DFT results

GaN:Se (P6_3mc, N_Se = 9.2×10²⁰ cm⁻³, substitutional on 2.08% of the N sublattice), neutral dopants in a periodic supercell, undoped r2SCAN lattice parameters, without SOC by TASK on r2SCAN geometries (remark: not checked against measurements) -> zone-folding-corrected Fermi velocity ratio v_F(doped)/v_F(undoped band) 0.99, unfolded spectral weight at the Fermi level 94 %, Se character of the band at the Fermi surface 0.6 %, contribution of the replaced host atom to the band at the Fermi surface before doping 1.3 %
rhombohedral InGaZnO4 (R3m) with Lu substituting for 25% of the Zn (3.1×10²¹ dopants per cm³), gallium and zinc occupying different crystal layers, neutral dopant superlattice, r2SCAN cell parameters of the undoped host, SOC excluded by LAK on r2SCAN geometries (remark: not checked against measurements) -> zone-folding-corrected Fermi velocity ratio v_F(doped)/v_F(undoped band) 1, unfolded spectral weight at the Fermi level 97 %, Lu character of the band at the Fermi surface 2.2 %, contribution of the replaced host atom to the band at the Fermi surface before doping 2.0 %
heavily indium-doped silicon (Fd-3m, 3.12% of sites substituted, 1.5×10²¹ cm⁻³), neutral dopants in a periodic supercell, undoped r2SCAN lattice parameters, without SOC by LAK on r2SCAN geometries (remark: not checked against measurements; the mass is rough, as the band is strongly mixed) -> zone-folding-corrected Fermi velocity ratio v_F(doped)/v_F(undoped band) 0.98
rhombohedral InGaZnO4 (R3m) with Sn substituting for 11.1% of the In (1.4×10²¹ dopants per cm³), gallium and zinc occupying different crystal layers, neutral dopant superlattice, r2SCAN cell parameters of the undoped host, SOC excluded by r2SCAN (remark: not checked against measurements) -> zone-folding-corrected Fermi velocity ratio v_F(doped)/v_F(undoped band) 0.99, unfolded spectral weight at the Fermi level 97 %, Sn character of the band at the Fermi surface 4.3 %, contribution of the replaced host atom to the band at the Fermi surface before doping 3.0 %
germanium-doped 4H-SiC (P6_3mc) with [Ge_C] = 3.8×10²⁰ cm⁻³ (0.781% of that sublattice), charge-neutral periodic doping, quasicubic site bonded to 4 silicon atoms, cell fixed to the undoped r2SCAN lattice, dopant site symmetry 3m, no spin-orbit interaction by TASK on r2SCAN geometries (remark: not checked against measurements; another form is close in energy, and other methods may prefer it) -> doped-to-undoped conduction band velocity ratio at the filling level for one electron per dopant, corrected for supercell band folding 0.99, conduction-band spectral weight after unfolding, at the energy one electron per impurity atom would reach 99 %, Ge character of the conduction band at the Fermi level corresponding to one electron per dopant 0.6 %, host CB weight on the substitution site before doping (at E_F for one electron per dopant) 0.4 %
arsenic-doped 4H-SiC (P6_3mc) with [As_Si] = 7.6×10²⁰ cm⁻³ (1.56% of that sublattice), charge-neutral periodic doping, quasicubic site bonded to 4 carbon atoms, cell fixed to the undoped r2SCAN lattice, dopant site symmetry 3m, no spin-orbit interaction by LAK on r2SCAN geometries (remark: not checked against measurements; another form is close in energy, and other methods may prefer it) -> zone-folding-corrected Fermi velocity ratio v_F(doped)/v_F(undoped band) 0.94, unfolded spectral weight at the Fermi level 97 %, As character of the band at the Fermi surface 6.5 %, contribution of the replaced host atom to the band at the Fermi surface before doping 1.0 %
Sn-doped Si (Fd-3m, 9.2×10²⁰ cm⁻³, 1.85 at.% substitutional Sn), neutral dopants in a periodic supercell, undoped r2SCAN lattice parameters, without SOC by r2SCAN (remark: not checked against measurements) -> doped-to-undoped conduction band velocity ratio at the filling level for one electron per dopant, corrected for supercell band folding 1, conduction-band spectral weight after unfolding, at the energy one electron per impurity atom would reach 99 %, Sn character of the conduction band at the Fermi level corresponding to one electron per dopant 2.1 %, host CB weight on the substitution site before doping (at E_F for one electron per dopant) 1.9 %
2H-MoSe2 (P63/mmc) with 12.5% of the Mo atoms replaced by V (2.0×10²¹ cm⁻³), bulk layered host at its undoped r2SCAN+rVV10 lattice constants, regularly spaced neutral dopants, without spin-orbit effects by r2SCAN on r2SCAN+rVV10 geometries (remark: not checked against measurements) -> zone-folding-corrected Fermi velocity ratio v_F(doped)/v_F(undoped band) 0.97, unfolded spectral weight at the Fermi level 82 %, V character of the band at the Fermi surface 15 %, contribution of the replaced host atom to the band at the Fermi surface before doping 9.3 %
carbon-doped Si3Ge (P-4m2) containing 2.5×10²⁰ cm⁻³ of substitutional C_Ge (2.08% of that sublattice), chemically ordered alloy, periodic neutral impurities, r2SCAN lattice of the undoped host, spin-orbit coupling neglected by r2SCAN (remark: not checked against measurements) -> doped-to-undoped conduction band velocity ratio at the filling level for one electron per dopant, corrected for supercell band folding 0.99, conduction-band spectral weight after unfolding, at the energy one electron per impurity atom would reach 98 %, C character of the conduction band at the Fermi level corresponding to one electron per dopant 0.8 %, host CB weight on the substitution site before doping (at E_F for one electron per dopant) 0.9 %
F-43m SiGe containing 2.2×10²⁰ cm⁻³ of Ga_Si defects (0.926% of Si sites), chemically ordered alloy, periodic neutral impurities, r2SCAN lattice of the undoped host, spin-orbit coupling neglected by r2SCAN (remark: not checked against measurements) -> zone-folding-corrected Fermi velocity ratio v_F(doped)/v_F(undoped band) 0.99, unfolded spectral weight at the Fermi level 94 %, Ga character of the band at the Fermi surface 1.7 %, contribution of the replaced host atom to the band at the Fermi surface before doping 0.4 %
rhombohedral (R3m) InGaZnO4 in which 4% of the Ga is replaced by Ti ([Ti] = 4.9×10²⁰ cm⁻³), gallium and zinc occupying different crystal layers, neutral dopant superlattice, r2SCAN cell parameters of the undoped host, SOC excluded by LAK on r2SCAN geometries (remark: not checked against measurements) -> zone-folding-corrected Fermi velocity ratio v_F(doped)/v_F(undoped band) 0.98, unfolded spectral weight at the Fermi level 99 %, Ti character of the band at the Fermi surface 0.3 %, contribution of the replaced host atom to the band at the Fermi surface before doping 0.7 %
GaAs (F-43m) with Be on 6.25% of the Ga sites (1.4×10²¹ cm⁻³), periodic array of neutral dopants, at the undoped r2SCAN lattice, no spin-orbit coupling by LAK on r2SCAN geometries (remark: not checked against measurements) -> zone-folding-corrected Fermi velocity ratio v_F(doped)/v_F(undoped band) 0.98, unfolded spectral weight at the Fermi level 98 %, Be character of the band at the Fermi surface 1.6 %, contribution of the replaced host atom to the band at the Fermi surface before doping 1.8 %